Calculations on Cs2TlYF6 in Fm-3m, cubic with r²SCAN yield a mean Bader basin volume (Cs) of 38.4 Å³, a mean Bader basin volume (Tl) of 27.6 Å³, a mean Bader basin volume (Y) of 12.1 Å³ and a mean Bader basin volume (F) of 18.0 Å³.
Calculations on C16H18O4 in P21/c, monoclinic with r2SCAN+rVV10 yield a mean Bader basin volume (C) of 9.9 Å³, a mean Bader basin volume (H) of 6.1 Å³ and a mean Bader basin volume (O) of 14.6 Å³.
With r²SCAN, we obtain for Sr6Y2Ga4O15 in C2, monoclinic a mean Bader basin volume (Sr) of 17.1 Å³, a mean Bader basin volume (Y) of 12.1 Å³, a mean Bader basin volume (Ga) of 9.2 Å³ and a mean Bader basin volume (O) of 15.9 Å³.
With r²SCAN, we obtain for TiPtAl in P-62m, hexagonal a mean Bader basin volume (Ti) of 10.2 Å³, a mean Bader basin volume (Pt) of 30.2 Å³ and a mean Bader basin volume (Al) of 7.2 Å³.
With r2SCAN+U+rVV10, we obtain for K4CrBr6 in C2/c, monoclinic a mean Bader basin volume (K) of 21.7 Å³, a mean Bader basin volume (Cr) of 12.7 Å³ and a mean Bader basin volume (Br) of 40.3 Å³.
With r²SCAN, we obtain for TlAgS in Pnma, orthorhombic a mean Bader basin volume (Tl) of 28.2 Å³, a mean Bader basin volume (Ag) of 20.4 Å³ and a mean Bader basin volume (S) of 24.4 Å³.
Calculations on RbPd2Se3 in R-3m, rhombohedral with r2SCAN+rVV10 yield a mean Bader basin volume (Rb) of 28.2 Å³, a mean Bader basin volume (Pd) of 18.7 Å³ and a mean Bader basin volume (Se) of 29.9 Å³.
With r²SCAN, we obtain for Ag3SnF8 in C222, orthorhombic a mean Bader basin volume (Ag) of 19.8 Å³, a mean Bader basin volume (Sn) of 9.4 Å³ and a mean Bader basin volume (F) of 15.7 Å³.
Calculations on Ca3Y2Pt4 in P21/c with r²SCAN yield a mean Bader basin volume (Ca) of 13.3 Å³, a mean Bader basin volume (Y) of 16.5 Å³ and a mean Bader basin volume (Pt) of 33.6 Å³.
Calculations on KAgPuCl6 in P-31c, trigonal with r2SCAN+U yield a mean Bader basin volume (K) of 22.4 Å³, a mean Bader basin volume (Ag) of 19.7 Å³, a mean Bader basin volume (Pu) of 18.1 Å³ and a mean Bader basin volume (Cl) of 34.5 Å³.
Calculations on ErCoC in P42/mmc, tetragonal with r²SCAN yield a mean Bader basin volume (Er) of 14.6 Å³, a mean Bader basin volume (Co) of 16.4 Å³ and a mean Bader basin volume (C) of 13.2 Å³.
Calculations on ordered Cs1.5Na0.5Sb in C2/c, monoclinic with r2SCAN+rVV10 yield a mean Bader basin volume (Cs) of 41.9 Å³, a mean Bader basin volume (Na) of 12.1 Å³ and a mean Bader basin volume (Sb) of 58.2 Å³.
With r²SCAN, we obtain for Hf3Si in Pm-3n, cubic a mean Bader basin volume (Hf) of 17.8 Å³ and a mean Bader basin volume (Si) of 24.1 Å³.
With r2SCAN+rVV10, we obtain for C14H14CoN8O2 in P21/c, monoclinic a mean Bader basin volume (Co) of 9.2 Å³, a mean Bader basin volume (C) of 9.7 Å³, a mean Bader basin volume (O) of 18.4 Å³, a mean Bader basin volume (N) of 12.8 Å³ and a mean Bader basin volume (H) of 5.9 Å³.
With r²SCAN, we obtain for BaIn in Cmmm, orthorhombic a mean Bader basin volume (Ba) of 31.3 Å³ and a mean Bader basin volume (In) of 44.2 Å³.
Calculations on cadmium indium selenide (CdIn2Se4) in I-42m, tetragonal with r2SCAN+rVV10 yield a mean Bader basin volume (Cd) of 21.9 Å³, a mean Bader basin volume (In) of 21.0 Å³ and a mean Bader basin volume (Se) of 33.9 Å³.
Calculations on MgZn2Cl6 in Ibam with r2SCAN+rVV10 yield a mean Bader basin volume (Mg) of 6.1 Å³, a mean Bader basin volume (Zn) of 12.3 Å³ and a mean Bader basin volume (Cl) of 33.7 Å³.
With r²SCAN, we obtain for C14 WFe2 a mean Bader basin volume (W) of 16.4 Å³ and a mean Bader basin volume (Fe) of 11.2 Å³.
With r²SCAN, we obtain for Pd4GaBi5 in C2/m, monoclinic a mean Bader basin volume (Pd) of 19.1 Å³, a mean Bader basin volume (Ga) of 13.9 Å³ and a mean Bader basin volume (Bi) of 29.8 Å³.
Calculations on Sc6PtAu5 in Immm with r²SCAN yield a mean Bader basin volume (Sc) of 10.8 Å³, a mean Bader basin volume (Pt) of 28.2 Å³ and a mean Bader basin volume (Au) of 27.2 Å³.
With r²SCAN, we obtain for AgF in Pm-3m a mean Bader basin volume (Ag) of 15.4 Å³ and a mean Bader basin volume (F) of 10.9 Å³.
With r2SCAN+rVV10, we obtain for La6InTe5 in C2/m a mean Bader basin volume (La) of 25.1 Å³, a mean Bader basin volume (In) of 43.7 Å³ and a mean Bader basin volume (Te) of 43.1 Å³.
Calculations on YZrPd2 in Amm2, orthorhombic with r²SCAN yield a mean Bader basin volume (Y) of 15.0 Å³, a mean Bader basin volume (Zr) of 16.1 Å³ and a mean Bader basin volume (Pd) of 25.4 Å³.
With r²SCAN, we obtain for Ni8Ge2B3 in Pmmn, orthorhombic a mean Bader basin volume (Ni) of 10.1 Å³, a mean Bader basin volume (Ge) of 13.3 Å³ and a mean Bader basin volume (B) of 6.8 Å³.